At the PBEsol level, Ag1 Ca8 Zn3 (P422) shows a volume per atom of 29.7 A^3/atom.

According to HSE06+D3(BJ), F8 Mg1 Nb2 O2 (C2/m) has a ΔH_f of -3.15 eV per atom.

At the PET-MAD-S 1.6+D3(BJ) (machine-learned potential) level, titanium orthosilicate (Pnc2) shows a softest optical mode frequency at q = 0 (negative if unstable) of 181.6 1/cm, an average lattice thermal conductivity at room temperature of 10.86 W/mK and an average lattice thermal conductivity of the isotopically pure crystal at room temperature of 10.92 W/mK.

At the r2SCAN level, CsCl-type TiCo (under +6.75% shear between [001] and [110]) shows an avg. NN distance r_NN of 2.505 Å, a minimum distance from Co to its nearest neighbors of 2.505 Å and a longest Co bond length in the first coordination shell of 2.669 Å.

According to HSE06, Ba2 In3 Mg1 (Cm) (at a pressure of 0.5 GPa) has a calculated E_gap of 0.00 eV.

At the rVV10 level, Ag1 Br1 Cl1 (P2_1/m) (under uniaxial strain of +2% in the [010] direction, other dimensions fixed) (remark: without LO-TO splitting) shows an ω_max(Γ) of 216 1/cm.

At the vdW-DF-cx level, nickel diselenide (P-3m1) (+2.4% isotropic strain within the (0001) plane) shows a density of states within about 0.2 eV of the Fermi energy of 0.506 states/eV per atom, a mean Fermi speed of 4.913 10⁵ m/s, a strain energy per atom of 10.80 meV per atom and a mean in-plane stress (negative in compression) of 3.829 GPa.

According to HSE06, barium zincate (Cmcm) (-1% isotropic strain within the (001) plane) has a calculated E_gap of 3.99 eV.

At the PET-OMAD-S (machine-learned potential) level, Ag4 Ba1 S4 Sr1 (C2/m) shows a bulk modulus K of 59 GPa.

At the rSCAN level, Al2 Pt1 Ti1 (P4/mmm) (remark: doubtful: it includes the strain energy of another functional's geometry) shows a ΔH_f of -0.82 eV per atom.

According to SevenNet-l3i5 (machine-learned potential), Ag1 Pd1 Si2 Sr1 (I-4m2) has a modulus of rigidity (Hill average) of 31.68 GPa, a Young's modulus (Voigt–Reuss–Hill average) of 84.28 GPa, an elastic constant C11 of 120.5 GPa, an elastic constant C12 of 47.25 GPa, an elastic constant C13 of 71.71 GPa and an elastic constant C33 of 129.4 GPa.

According to PBEsol, CsGaF4 (P4/mmm) has a volume per atom of 16.5 A^3/atom.

At the DSH level, Ca2Ti2SnSiO10 (C2) shows a calculated E_gap of 5.80 eV.

At the r2SCAN level, TaIr (P4/mmm) (+1.5% uniaxial strain along [100], other dimensions held) shows an avg. NN distance r_NN of 2.806 Å, a minimum distance from Ta to its nearest neighbors of 2.806 Å and a longest Ta bond length in the first coordination shell of 2.915 Å.

At the PBEsol level, Ta4W (R-3m) (-4.5% uniaxial strain along [11-20]) (remark: without LO-TO splitting) shows an ω_max(Γ) of 183 1/cm.

According to LDA, Y1 Zn3 (Pm-3m) has a density of states within about 0.2 eV of the Fermi energy of 0.787 states/eV per atom and a mean Fermi speed of 4.878 10⁵ m/s.